formula & space group & system & theory & spin-up minus spin-down electron count in the atom's Voronoi cell [electrons] \\
\hline
diamond cubic elemental silicon & Fd$\bar{3}$m & Co$_{i}$-B$_{Si}$ pair, charge 0, spin 1, about C3v symmetry, nucleus: Si with 4 Si at 2.36 to 2.39 Å and 1 Co at 2.79 Å, 2.79 Å from the atom with the most spin, mean of 3 alike & DD-PBE0 on HSE06 geometries & 0.007 \\